DFT results

TaVNi$_{12}$In$_{2}$ intermetallic (I4/mmm)
functional: PET-OMat-S (machine-learned potential)
bulk modulus B$_{0}$: 180 GPa

In$_{7}$NAs$_{6}$ (R3m), under biaxial strain of +0.8% in the (0001) plane
functional: DFT-HSE06
theoretical bandgap energy: 0.00 eV

Hg$_{2}$Zn$_{4}$SSe$_{5}$ (Cm)
functional: DFT-r2SCAN
direction-averaged hole mass m$_{h}$ (harmonic mean): 0.217 m0

V$_{3}$Cr$_{2}$ intermetallic (R$\bar{3}$m), cell parameters taken from V$_{3}$Mo$_{2}$
functional: DFT-r2SCAN
mean nearest-neighbour distance: 2.579 angstrom
average nearest-neighbor distance at the 8-coordinate Cr site: 2.611 angstrom

lithium cadmium telluride (Li$_{2}$CdTe$_{2}$) (P2$_{1}$/m), at 0.5 GPa
functional: GW (G0W0 from HSE06)
theoretical minimum direct band gap: 1.794 eV

Y4BSeS2 (P2/m)
functional: DFT-r2SCAN
V/N: 21.7 Å³/atom

CsLuCl$_{2}$Br$_{2}$ (R3m), at 1 GPa
functional: DFT-r2SCAN
remark: doubtful
direction-averaged hole mass m$_{h}$ (harmonic mean): 2.283 m0

ordered In$_{0.75}$Ga$_{0.25}$Te, ultrathin sheet, -0.75% uniaxial strain along the shortest lattice vector
functional: DFT (LDA)
electron band mass: 0.15 m0

A15 V$_{3}$Pt
functional: WC
near-Fermi-level density of states (DOS, window half-width ≈ 0.2 eV): 1.418 states/eV per atom

MgHF (Pmn2$_{1}$)
functional: GW (G0W0 from PBE)
theoretical bandgap energy: 7.76 eV

cesium copper tin telluride (Cs$_{2}$Cu$_{2}$SnTe$_{4}$) (C222)
functional: B1WC
optical reflectance for 589 nm light: 23.23 %
index of refraction at 589 nm: 2.737
index of refraction at 193 nm: 2.030
193 nm extinction coefficient: 1.858

AgC$_{4}$N$_{3}$ (Ima2)
functional: B1WC
photon energy at which the absorption coefficient reaches 10 μm⁻¹: 4.817 eV
optical reflectance for 589 nm light: 9.810 %
index of refraction at 589 nm: 1.912
589 nm extinction coefficient: 0.000
index of refraction at 193 nm: 1.587
193 nm extinction coefficient: 1.512